PET-OMAD-S (machine-learned potential) predicts that trigonal Zn3Be3Se5Te (P3m1, #156) has a lowest optical-branch frequency at the BZ center (negative for an imaginary mode) of 36.72 cm⁻¹. PBEsol gives trigonal TiAlSi (P3_212, #153) a volume per atom of 15.1 A^3/atom. HSE06 gives SrO (P63/mmc) a calculated Eg (direct) of 3.932 eV. In the lab, SrO (NaCl structure, Fm-3m) shows a smallest direct gap of 5.79 eV (2 K, at X). HSE06 predicts that monoclinic Ta2VN3 (Cm, #8) (on the lattice of Ta2NbN3) has a calculated energy gap of 0.00 eV. LDA gives cubic calcium metasilicate perovskite (+1.5% biaxial strain in the (110) plane) a strain-induced change in total energy of 6.548 meV per atom and a half-trace of the in-plane stress tensor (compression negative) of 8.081 GPa. LDA predicts that rhombohedral Ge4SSeTe2 (R-3m, #166) has an elastic modulus C44 of 71.14 GPa, a VRH Poisson's ratio of 0.193, a polycrystalline longitudinal sound velocity of 4.641 km/s, a vt (polycrystal) of 2.862 km/s and a Debye temperature ΘD from the average sound velocity of 333.0 K. r²SCAN gives rhombohedral Hg7S5SeTe (R3m, #160) (remark: doubtful) a density of states within about 0.4 eV of the Fermi energy of 0.335 states/eV per atom. PBEsol+D3(BJ) predicts that tetragonal CaLiSb (I4/mmm, #139) (remark: doubtful: it includes the strain energy of another functional's geometry) has an E_f of -0.82 eV/atom.